{"formula": "HfMoZn4", "sg": "F-43m", "xc": "r²SCAN", "electronic density of states N(E_F) with SO coupling [per eV per atom]": 0.42}
{"formula": "manganese orthotitanate (Mn2TiO4)", "sg": "P4_322, tetragonal", "xc": "r2SCAN+U", "hole eff. mass (ab plane) [m_0]": 2.2, "m_h* (∥ c) [m_0]": 15}
{"formula": "Ba1 Bi1 O6 Te1", "sg": "P312, trigonal", "xc": "r²SCAN", "5p orbital population per Ba atom (occupied states)": 5.9, "E_F-referenced center of mass of the occupied Ba 5p partial DOS [eV]": -11.58, "6s orbital population per Bi atom (occupied states)": 1.5, "E_F-referenced center of mass of the occupied Bi 6s partial DOS [eV]": -9.04, "6p orbital population per Bi atom (occupied states)": 1.2, "E_F-referenced center of mass of the occupied Bi 6p partial DOS [eV]": -4.88}
{"formula": "Nb1 Ti1 W1 Zn1", "sg": "P4mm, tetragonal", "xc": "r²SCAN", "computed E_g^SOC [eV]": 0.00}
{"formula": "Zn2(BO3)(OH)·H2O", "sg": "P1, triclinic", "xc": "r2SCAN+rVV10", "EFG tensor eigenvalue V_zz for B [×10²¹ V/m²]": 2.57, "asymmetry parameter of the electric field gradient at B": 0.02, "B quadrupolar coupling constant C_Q (absolute value) [MHz]": 2.53, "highest pure quadrupole resonance frequency of boron [MHz]": 1.26}
{"formula": "ordered MgIn0.2Ga0.8", "sg": "P4/mmm, tetragonal", "xc": "r²SCAN", "formation enthalpy [eV/atom]": -0.11}
{"formula": "Y2Mo3O12", "sg": "P-421m", "xc": "HSE", "computed min. direct gap [eV]": 5.04, "computed E_g^SOC [eV]": 5.02, "measured": "Y2Mo3O12 (phase not stated): optical gap 4.1 eV (undoped, sol-gel sample, absorbs water, optical absorption)"}
{"formula": "Ge1 In1 S5 Ta1", "sg": "P-1, triclinic", "xc": "r²SCAN", "stiffness coefficient c45 [GPa]": 0.3, "stiffness coefficient c46 [GPa]": -5.8, "stiffness coefficient c56 [GPa]": -1.2}
{"formula": "Ba1 In2 Pt2", "sg": "P4/nmm, tetragonal", "xc": "r²SCAN", "optical dielectric constant (real part, 633 nm)": -9.6, "imaginary permittivity ε″ at 633 nm": 13}
{"formula": "Ca2 Ga1 Ge4 Rh3", "sg": "P-4m2, tetragonal", "xc": "r²SCAN", "EFG tensor eigenvalue V_zz for Ca [×10²¹ V/m²]": 1.41, "asymmetry parameter of the electric field gradient at Ca": 0.28, "Ca quadrupolar coupling constant C_Q (absolute value) [MHz]": 1.39, "highest pure quadrupole resonance frequency of calcium [MHz]": 0.296, "EFG tensor eigenvalue V_zz for Ga [×10²¹ V/m²]": -2.00, "asymmetry parameter of the electric field gradient at Ga": 0.00}
{"formula": "Rb3K3Se4S2", "sg": "P-62m", "xc": "r2SCAN+rVV10", "shortest S–S distance [Å]": 2.14, "shortest Se–Se distance [Å]": 2.40, "closest Rb–S contact distance [Å]": 3.28, "closest K–S contact distance [Å]": 3.33}
{"formula": "Au1 Ga4 Y2 Zn3", "sg": "P-4m2, tetragonal", "xc": "r²SCAN", "Bader volume averaged over Y sites [Å^3]": 16.7, "Bader volume averaged over Au sites [Å^3]": 24.2, "Bader volume averaged over Zn sites [Å^3]": 16.9, "Bader volume averaged over Ga sites [Å^3]": 18.6}
{"formula": "Ba1 Ni1 Si1", "sg": "Pnma, orthorhombic", "xc": "r²SCAN", "volume per atom [Å^3/atom]": 24.6}
{"formula": "CaFeCoSi2", "sg": "I-4m2", "xc": "r²SCAN", "EFG tensor eigenvalue V_zz for Co [×10²¹ V/m²]": 0.78, "asymmetry parameter of the electric field gradient at Co": 0.24, "Co quadrupolar coupling constant C_Q (absolute value) [MHz]": 7.88, "highest pure quadrupole resonance frequency of cobalt [MHz]": 1.68, "EFG tensor eigenvalue V_zz for Si [×10²¹ V/m²]": 3.28, "asymmetry parameter of the electric field gradient at Si": 0.45}
{"formula": "Co2 Ru1 Sc8", "sg": "C2/m, monoclinic", "xc": "r²SCAN", "3d orbital population per Sc atom (occupied states)": 1.9, "E_F-referenced center of mass of the occupied Sc 3d partial DOS [eV]": -1.61, "3d orbital population per Co atom (occupied states)": 8.0, "E_F-referenced center of mass of the occupied Co 3d partial DOS [eV]": -1.89, "4d orbital population per Ru atom (occupied states)": 7.6, "E_F-referenced center of mass of the occupied Ru 4d partial DOS [eV]": -2.13}
{"formula": "Co1 Ni1 Ti1 Zn1", "sg": "F-43m, cubic", "xc": "r²SCAN", "remark": "metallic, and in good metals electrons carry most of the heat", "Pugh's ratio B/G": 2.01, "longitudinal acoustic velocity [km/s]": 6.04, "shear wave velocity [km/s]": 3.31, "average sound velocity [km/s]": 3.69, "T_D [K]": 475, "amorphous limit of the lattice thermal conductivity [W/m·K]": 1.3}
{"formula": "Au3 Ga2 Pd3", "sg": "P-62m, hexagonal", "xc": "r²SCAN", "stiffness coefficient c11 [GPa]": 204, "stiffness coefficient c12 [GPa]": 144, "stiffness coefficient c13 [GPa]": 143, "stiffness coefficient c33 [GPa]": 155, "stiffness coefficient c44 [GPa]": 46.0}
{"formula": "Al1 Mn1 Zn2", "sg": "P4/mmm, tetragonal", "xc": "r²SCAN", "stiffness coefficient c11 [GPa]": 164, "stiffness coefficient c12 [GPa]": 74.7, "stiffness coefficient c13 [GPa]": 71.4, "stiffness coefficient c33 [GPa]": 173, "stiffness coefficient c44 [GPa]": 82.5, "stiffness coefficient c66 [GPa]": 84.8}
{"formula": "Au1 Co1 Ti3", "sg": "Cmcm, orthorhombic", "xc": "r²SCAN", "computed E_g^SOC [eV]": 0.00}
{"formula": "Sc2NiZnC", "sg": "P4/mmm", "xc": "r²SCAN", "density of electronic states at ε_F [per eV per atom]": 0.57}
{"formula": "Ag1 F6 Na1 Pb1", "sg": "P4_2nm, tetragonal", "xc": "r²SCAN", "hole eff. mass (ab plane) [m_0]": 2.5}
{"formula": "Al1 Cl6 Gd1", "sg": "C2, monoclinic", "xc": "r2SCAN+rVV10 shifted to the HSE06 gap", "refractive index at 589 nm normal to the ab plane": 1.72, "refractive index n_a at 589 nm": 1.77, "refractive index for 589 nm light polarised parallel to the b-axis": 1.77}
{"formula": "Mn1 Nb2 Si2", "sg": "C2/m, monoclinic", "xc": "r²SCAN", "volume per atom [Å^3/atom]": 14.7}
{"formula": "WNi6Al", "sg": "P4/mmm", "xc": "r²SCAN", "width of the hyperbolic region [eV]": 0.00, "average interband ε₂ between 800 and 2500 nm": 46}